First-principles data

Task: estimate the r2SCAN + Kubo-Greenwood on PBEsol geometries result for Ta48Al12N40 in the amorphous state (melt-quenched, atoms at rest) (remark: this method missed its lab check on glasses; a learned potential made the glass).
Answer: residual resistivity 283 μΩ cm

Task: estimate the r2SCAN+rVV10//rev-vdW-DF2 result for H2O adsorbed on Mo(321) precovered with 10.8 F per nm² (1.11 nm² cell) (remark: the same calculation in rev-vdW-DF2 missed its lab check on clean surfaces).
Answer: adsorption energy (negative if bound) -0.59 eV

Q: What does r2SCAN+rVV10 give for the reaction O-SiH(NMe2)2* + H2O → O-SiH(NMe2)(OH)* + HNMe2 (co-reactant's ligand exchange; following O-H* + SiH(NMe2)3 → O-SiH(NMe2)2* + HNMe2; the grafted Si is bonded to one O of the surface) on hydroxylated α-Al2O3(0001) (15.3 bridging OH nm⁻²) (1.37 nm² cell)?
A: The highest occupied level of the slab (after the step, with any gaseous product gone, relative to vacuum) is -5.48 eV, the lowest unoccupied level of the slab (after the step, with any gaseous product gone, relative to vacuum) is -0.79 eV and the change in the cell's outward dipole (after the step, with any gaseous product gone, from the surface before the step) is -0.33 e Å.

Q: What does r²SCAN give for one impact of a neutral 25 eV Ar atom on α-cristobalite SiO2(101) with 4.9 Cl per nm² (incident along the normal, on a line that passes 1.52 Å from Cl 1.5 Å above the top and 1.48 Å from Si 0.5 Å below the top, slab at 0 K) (remark: not checked against measurements; one trajectory, not a mean)?
A: The lasting energy change (of the relaxed slab holding the Ar and whatever left it, at rest, over the untouched slab and the free projectile) is 1.78 eV.

Task: estimate the PBEsol ΔSCF on r2SCAN+rVV10 geometries result for an O atom (bonded to H and C, and to La of the surface; donating an H bond to O) of intact adsorbed HCOOH on La2O3(0001) (hexagonal, hydroxylated, 10.0 OH/nm²) (coverage 0.83 per nm²) (remark: not checked against measurements; one of several forms of this termination; the surface is metastable, as it has a lower form; at best metastable, as a reacted form is lower; a bond of the surface opens; a little less sure, as it converged slowly).
Answer: core-level O 1s binding-energy shift (relative to O bonded to H and C in gaseous HCOOH) -4.80 eV

Q: What does r2SCAN+rVV10 give for SnO in P4/nmm (litharge structure, in tension along [001], other stresses relaxed)?
A: The strain energy (at 10% tensile strain) is 12.5 meV/atom, the strain energy (at 10.6% tensile strain) is 13.7 meV/atom, the strain energy (at 11.2% tensile strain) is 15.0 meV/atom, the strain energy (at 11.9% tensile strain) is 16.2 meV/atom, the strain energy (at 12.5% tensile strain) is 17.7 meV/atom and the strain energy (at 13.1% tensile strain) is 18.8 meV/atom.

Q: What does r2SCAN+rVV10//rev-vdW-DF2 give for the reaction CH3OH* → CH3O* + H* on Ir(111) precovered with 1.9 (MeCp) per nm² (1.61 nm² cell) (remark: the same calculation in rev-vdW-DF2 missed its lab check on clean surfaces' barriers; it binds differently on the clean surface; the clean surface's cell may differ in width)?
A: The energy of the transition state less that on the clean surface, both relative to the gas is 0.08 eV.

Task: estimate the RPBE on rescaled r2SCAN geometries result for a free-standing 0.69 nm thick (100) film of NbAs in I41md (4 atomic layers, with 2.4 F atoms/nm² adsorbed in an ordered layer on the top face, 300 K, current along [001]) (remark: not checked against measurements; a slightly lower magnetic state may exist).
Answer: ballistic conductance per width (Fermi level shifted by -0.2 eV) 0.857 G₀/nm, ballistic conductance per width (Fermi level shifted by -0.1 eV) 1.48 G₀/nm, ballistic conductance per width (Fermi level shifted by +0.1 eV) 1.77 G₀/nm and ballistic conductance per width (Fermi level shifted by +0.2 eV) 1.65 G₀/nm